DFT results

r2SCAN+D3(BJ) gives a neutral Zr vacancy (site 1 of 2) in HfZr2PtTe8 in P3m1 (36-atom cell, from the pure elements) a defect formation enthalpy ΔHf of 5.1 eV.
r2SCAN+SOC gives an aluminum substitutional on gallium in TiIr2Ga in P4/mmm (site fraction 1/8) an average DOS within approximately ±0.4 eV of the Fermi level of 0.469 states/eV per atom.
PBEsol gives a bismuth substitutional on selenium (next to 2 Ge and 1 Sn) in a sheet of ordered Sn0.5Ge0.5Se (site fraction 1/16) (remark: doubtful) an electron work function of 4.1 eV.
r2SCAN gives the ZrTa4C5(110) surface in I4/mmm (film 9.0 angstroms in thickness) an average nearest-neighbor distance of 2.147 angstrom, a film thickness measured between the outermost atomic centers of 6.929 angstrom and a minimum interatomic distance of 2.032 angstrom.
r2SCAN gives a nitrogen substitutional on carbon (next to 6 Zr) in ordered Hf0.25Zr0.75C in R-3m (site fraction 1/16) a unit-cell edge length a of 3.314 angstrom, a unit-cell edge length c of 32.48 angstrom, a mean distance between the dopant and its 6 nearest neighbours of 2.352 angstrom and a per-atom volume change ΔV/V0 of -0.460 %.
PBEsol+DMFT gives Co2Pd4NiPt in Pm a maximum PM-phase persistent d-shell moment of 1.650 μ_B, a max. d-shell μ_inst of 1.939 μ_B and a quasiparticle mass enhancement of 2.954.
PET-OMat-S (machine-learned potential) gives Zr2TaGe2 in P4/mbm a ΔEf of -0.7 eV per atom.
PBEsol gives AgCuIn2Te4 in I-42m a K0 of 48 GPa.
r2SCAN+SOC predicts that a lead substitutional on silicon (next to 4 C) in Sn2Si3C2Ge3 in I-4m2 (site fraction 1/15) (remark: doubtful: it includes the strain energy of another functional's geometry) has a ΔE_sub of 0.3 eV.
TM gives neutral carbon in an interstitial position in LaRu in P6_3/mmc (cell size N_atoms = 32) (remark: doubtful) an average DOS within approximately ±0.4 eV of the Fermi level of 0.629 states/eV per atom.
HISS gives a neutral copper antisite on the gold site in Pd5Au2Cu in I4/mmm (cell size N_atoms = 32) an average DOS within approximately ±0.4 eV of the Fermi level of 0.457 states/eV per atom.
r2SCAN+D3(BJ)-ATM predicts that a zinc substitutional on magnesium in Mg3Y3Cu2Ga in P-62m (site fraction 1/9) has an average DOS within approximately ±0.4 eV of the Fermi level of 0.612 states/eV per atom.